Simulation summary

formula & case & functional & remark & classical h⁺ capture barrier (CCD curve crossing, q$_{initial}$ = -1) [eV] \\
\hline
m-HfO$_{2}$ & H$_{i}$–C$_{O}$ pair, 4-coordinate O site, mean O–Hf bond length 2.20 Å, spin-only moments 1 μB (charge 0) and 0 μB (charge -1), charge 0 in a higher-lying local minimum & DFT (r2SCAN) & one charge is never the lowest (negative U); the host also self-traps holes; from an extrapolated curve; such barriers missed their lab check, and real ones can be far lower & 0.29 \\